{"formula": "ZrS3", "sg": "P2_1/m, no. 11", "case": "La incorporated on the Zr sublattice, 1 in 8", "xc": "vdW-DF2", "total spin magnetic moment of the cell [μ_B]": 0.999, "largest single-site spin moment (m_max) [μ_B]": 0.105}
{"formula": "CdAs2", "sg": "I4_122, no. 98", "case": "Mo incorporated on the Cd sublattice, 1 in 16", "xc": "PBEsol", "remark": "doubtful: the moment doesn't fit the electron count, so bands are partly filled on this k-mesh", "total spin magnetic moment of the cell [μ_B]": 1.369, "largest single-site spin moment (m_max) [μ_B]": 0.896}